First-principles data

Within HSE06 hybrid DFT, the (0 0 1) surface of Ge$_{2}$YZn$_{2}$ [Cmcm] (7.9 Å film) is found to have a DOS within ~0.2 eV of E$_{F}$ of 0.301 states/eV per atom. Within DFT (PBEsol), GePt$_{8}$ [I4/mmm] is found to have a volume per atom of 15 Å³/atom. The (0 1 0) surface of As$_{2}$Ga$_{2}$InSb [Cm] (8.4 Å film) was studied in optPBE-vdW, where its electron affinity χ equals 4.0 eV. HfTiSi4 [Pmma] was studied in OFR2, where its DOS within ~0.4 eV of E$_{F}$ equals 0.273 states/eV per atom. Within N12, the point defect Ir$_{Mg}$ in Cu$_{2}$MgO$_{3}$ [Pmmn] (1 in 8) (remark: doubtful) is found to have a DOS within ~0.4 eV of E$_{F}$ of 0.431 states/eV per atom and a total spin magnetic moment of the cell of 0.001 μ_B. The (1 0 1) surface of Ge$_{3}$Hf$_{4}$Mo [I4/mcm] (4.7 Å film) was studied in HSE06 hybrid DFT, where its computed energy band gap equals 0.0 eV. CuNiTe [P4/nmm] was studied in r2SCAN+rVV10, where its computed energy band gap equals 0.0 eV. The (110) surface of Ba2YMoO6 [Fm-3m] (11.8 Å film) was studied in SevenNet-l3i5 (machine-learned potential), where its specific surface energy equals 0.9 J/m^2.